TiMoTaC$_{3}$ (space group C2/m, #12) by r2SCAN -> E$_{f}$ -0.62 eV atom⁻¹
FeCoB2 (space group Pmc21) by r2SCAN (remark: doubtful: it includes the strain energy of another functional's geometry) -> E$_{f}$ -0.24 eV atom⁻¹
Ir$_{4}$Cu (space group I4/m, #87) by MACE-MPA-0 (machine-learned potential) -> E$_{f}$ 0.09 eV atom⁻¹
Na$_{2}$BrI (space group Imma, #74) by SevenNet-l3i5 (machine-learned potential) -> E$_{f}$ -1.50 eV atom⁻¹
FePd4In5 (space group P4/mmm) by LDA (remark: doubtful: it includes the strain energy of another functional's geometry) -> E$_{f}$ -0.37 eV atom⁻¹
Cu$_{12}$In$_{3}$Sn (space group P4/mmm, #123) by HSE06 -> E$_{f}$ -0.03 eV atom⁻¹
Ge$_{2}$Sb$_{2}$Te$_{3}$S$_{2}$ (space group Cm, #8) by MACE-MPA-0 (machine-learned potential) -> E$_{f}$ -0.11 eV atom⁻¹
Zr$_{4}$CoSe$_{8}$ (space group C2/m, #12) by PET-OMat-S (machine-learned potential) -> E$_{f}$ -1.20 eV atom⁻¹
Sc$_{2}$Cd (space group I4/mmm, #139) by r2SCAN -> E$_{f}$ -0.20 eV atom⁻¹
Sr2W3O8 (space group C2/m) by PBEsol -> E$_{f}$ -2.34 eV atom⁻¹
Fe$_{7}$Co$_{3}$PdNi$_{3}$ (space group P4mm, #99) by rev-vdW-DF2 (remark: doubtful: it includes the strain energy of another functional's geometry) -> E$_{f}$ 0.01 eV atom⁻¹
Ga2BiSb (space group P-4m2), P-4m2 order with 17% unlike pairs by PET-MAD-S 1.6 (machine-learned potential) -> E$_{f}$ -0.13 eV atom⁻¹
Sc$_{2}$In$_{2}$Sb$_{3}$F$_{3}$ (space group C2, #5) by PBEsol (remark: doubtful: it relaxed to a cell whose proportions differ from the given one's by over 8%) -> E$_{f}$ -1.53 eV atom⁻¹
InGa4PSb4 (space group I-4) by HSE06 -> E$_{f}$ -0.26 eV atom⁻¹
Hf$_{3}$Nb (space group Cmcm, #63) by PET-OMat-S (machine-learned potential) -> E$_{f}$ 0.06 eV atom⁻¹
In$_{2}$SnTe (space group I-42d, #122) by HSE06 (remark: doubtful: it includes the strain energy of another functional's geometry) -> E$_{f}$ -0.21 eV atom⁻¹
Er$_{3}$PbB (space group Pm-3m, #221) by r2SCAN -> E$_{f}$ -0.75 eV atom⁻¹
LuRhH6 (space group R-3m) by PBEsol -> E$_{f}$ -0.41 eV atom⁻¹
PtNi$_{4}$In (space group P-6m2, #187) by PBEsol -> E$_{f}$ 0.02 eV atom⁻¹
SnTe$_{3}$ (space group Cmcm, #63) by rVV10 (remark: doubtful: it relaxed to a cell whose proportions differ from the given one's by over 8%) -> E$_{f}$ -0.09 eV atom⁻¹
CaPdSi2Ge (space group I4mm) by HSE06 -> E$_{f}$ -0.52 eV atom⁻¹
MnFe8Co3Pt4 (space group P4mm) by PBEsol -> E$_{f}$ -0.06 eV atom⁻¹
monoclinic copper germanium sulfide by r2SCAN -> E$_{f}$ -0.42 eV atom⁻¹ [measured: formation enthalpy = -226 kJ/mol (298 K, EMF)]
Co$_{4}$Sb$_{4}$SeS$_{3}$ (space group R3, #146) by PBEsol -> E$_{f}$ -0.44 eV atom⁻¹
CaLa$_{3}$Pt$_{2}$Si$_{2}$ (space group P-1, #2) by HSE06 (remark: doubtful: it includes the strain energy of another functional's geometry) -> E$_{f}$ -0.97 eV atom⁻¹
IrTl$_{2}$AsO$_{8}$ (space group Cmmm, #65) by PBEsol -> E$_{f}$ -0.84 eV atom⁻¹
ordered Ba0.5Sr0.5HfO3 (space group Fm-3m) by PBEsol -> E$_{f}$ -3.46 eV atom⁻¹
Hf$_{5}$C$_{4}$O (space group Immm, #71) by PBEsol -> E$_{f}$ -1.38 eV atom⁻¹
ZrSSe (space group R3m, #160) by rev-vdW-DF2 -> E$_{f}$ -1.37 eV atom⁻¹
Rb2O (space group R-3m) by HSE06 -> E$_{f}$ -0.83 eV atom⁻¹ [measured: Rb2O (Fm-3m): formation enthalpy = -339 kJ/mol (298 K)]
Ru$_{2}$VO$_{6}$ (space group P4$_{2}$/mnm, #136) by LDA (remark: doubtful: it includes the strain energy of another functional's geometry) -> E$_{f}$ -1.87 eV atom⁻¹
Hf$_{2}$VWNi$_{2}$Si$_{6}$ (space group Cm, #8) by SevenNet-0 (machine-learned potential) (remark: doubtful: it relaxed to a cell whose proportions differ from the given one's by over 8%) -> E$_{f}$ -0.48 eV atom⁻¹